Simulation summary

InNa(111) [Fd3̄m, No. 227], Na termination above In; r²SCAN; work function φ 2.57 eV
Rh₂HgSe₄ [Fd3̄m, No. 227], Rh-site Ni, in the growth limit that most favours this defect; r2SCAN with HSE06 band edges; formation energy in the -1 charge state with the Fermi level at the valence band maximum 0.88 eV